{"compound": "AlN(10-10) (clean surface)", "system": "surface Al atom (bonded to 3 N, and to F of the adsorbate; 0.1 Å above the adsorbate-free surface's top heavy atom; Al-N 1.84 to 1.91 Å, Al-adsorbate F 1.71 Å; one of 2 alike) beside reacted WF6 (split into F4W (on Al and N) and 2 × F (on Al)), coverage 1.08 per nm²", "method": "PBEsol ΔSCF on r²SCAN+rVV10 geometries", "remark": "its lab check passed, but had no case like this; its calibration, in a metal, may not carry over; other products may be lower", "Al 2p3/2 binding energy (referenced to the vacuum level of the adsorbate-free surface, calibrated to one measured line) [eV]": 78.41}